NaAuO2 (sodium aurate) [Cmcm, no. 63], (100) surface, film thickness 5.4 Å / HSE / surface energy 0.23 J/m2
CdPbBr2I2 [C2/m, no. 12], atomically thin sheet, 1L / N12 / ionization potential 6.22 eV
CrV3 [C2/m, no. 12] / r²SCAN / volume 12.7 Å³/atom
ZnPdY [P31m, no. 157], Ga incorporated on the Zn sublattice, 1-in-9 replacement / r²SCAN / substitution energy -0.52 eV